Calculated properties

At the DFT-r2SCAN level, Se8 V9 (P1) shows a C11 of 109 GPa, a C12 of 18.4 GPa, a C13 of 29.1 GPa, a C22 of 147 GPa, a C23 of 27.8 GPa and a C33 of 125 GPa.
According to r2SCAN+rVV10, Rh1 Ru1 Sb6 (C2/m) has a formation enthalpy of -0.29 eV per atom.